Calculated properties

formula, symmetry, system, functional, remark, result
2H-tungsten diselenide, -, Fe_W, r2SCAN+rVV10, this charge state isn't settled, Fe–Se nearest-neighbour bond length for charge 0 2.41 Å; off-centre displacement of the Fe atom at charge 0 0.12 Å
alpha-germanium selenide, "Pnma, orthorhombic", Fe_i, HSE, this charge state isn't settled, Fe–Se nearest-neighbour bond length for charge +2 2.42 Å; Fe–Ge nearest-neighbour bond length for charge +1 2.38 Å; Fe–Ge nearest-neighbour bond length for charge 0 2.37 Å
cristobalite-like germanium diselenide, "I-42d, tetragonal", Fe_Ge, r2SCAN+rVV10, -, Fe–Se nearest-neighbour bond length for charge -2 2.37 Å; off-centre displacement of the Fe atom at charge -2 0.02 Å
GeAsSe, "Pnna, orthorhombic", Fe_i, DD-RSH-CAM, this charge state isn't settled, Fe–Se nearest-neighbour bond length for charge +2 2.53 Å; Fe–As nearest-neighbour bond length for charge 0 2.56 Å